When Cs3Cd4F12 (space group Im-3m) is calculated with r2SCAN meta-GGA, the bare plasma frequency ωpl is 1.77 eV, the r.m.s. Fermi speed is 2.55 ×10⁵ m/s and the figure of merit ρ0λ is 40.7 ×10⁻¹⁶ Ω m².
We ran r2SCAN meta-GGA on KBS4O12Cl4 (space group No. 9) and found that its E(VB) − E(VB−1) is 0.00 eV.
We ran r2SCAN meta-GGA on NiTi3S6 (space group No. 148) and found that its ratio of bulk to shear moduli (K/G) is 1.31, its longitudinal acoustic velocity is 5.97 km s⁻¹, its shear wave velocity is 3.67 km s⁻¹, its mean sound velocity vm is 4.05 km s⁻¹, its T_Debye is 467 K and its κL,min is 1.1 W/m·K.
We ran r2SCAN meta-GGA on YScZn (space group No. 107) and found that its average volume per atom is 23.5 Å³ per atom.